Calculations on Al1 Hf1 Ir1 Mg1 [No. 216] with r²SCAN yield a magnetization M of 0.00 μB/atom.
With HSE, we obtain for Ag2 Al1 I1 O6 [No. 146] a calculated minimum direct energy gap of 2.05 eV and a calculated band gap with SOC of 1.98 eV.
Calculations on Ba4 Ir2 O12 Ti1 [No. 166] with HSE yield a calculated energy gap of 2.27 eV.
Calculations on O6 Pt1 Zr2 [No. 136] with HSE yield a formation energy from the elements of -2.48 eV atom⁻¹.
With r2SCAN+DMFT at 600 K with a fixed double counting, we obtain for Co5 La4 Ru1 [No. 12] (double counting: fixed, bands: r2scan, kelvin: 600) a magnetic-ion share of the DMFT DOS at the gap edge where that share is smaller (0 if gapless or if a wide band sets the gap) of 0.00 %.
With r²SCAN, we obtain for MnFeAl2 [I4/mmm] a compression modulus of 119 GPa.
With r2SCAN+rVV10, we obtain for Mg1 P4 Pd5 [No. 13] a formation energy from the elements of -0.50 eV atom⁻¹.
With r²SCAN, we obtain for Al2 Nb1 Ti2 [No. 11] a ρ_calc of 4.89 g/cm3, an energy relative to competing phases of 16 meV per atom, an atomization energy per atom of 4.98 eV atom⁻¹ and a density of states at the Fermi level of 0.44 per eV per atom.